Calculated properties

Crystal; Symmetry; Case; Functional; Remark; Result
Sn3S; Pmm2; +3% biaxial strain in the (001) plane; MVS; doubtful: the k-mesh, or the interpolation on it, may be too coarse; "density of states within about 0.2 eV of the Fermi level 0.335 states/eV per atom; mean Fermi velocity 8.136 10⁵ m/s"
Ni₃In₂Te₂ (nickel indium telluride); C2/m, No. 12; (100) biaxial strain, ε = +1.5%; LDA; -; density of states within about 0.2 eV of the Fermi level 0.518 states/eV per atom
W₂VS₄Te₂; P3m1, No. 156; -; optB88-vdW; -; "density of states within about 0.2 eV of the Fermi level 0.273 states/eV per atom; spin polarisation near the Fermi level -13.49 %; largest spin moment on one atom 0.673 μB"
MgInMnCl6; P312; -; vdW-DF2; -; "density of states within about 0.2 eV of the Fermi level 0.237 states/eV per atom; spin polarisation near the Fermi level -20.58 %; largest spin moment on one atom 4.346 μB"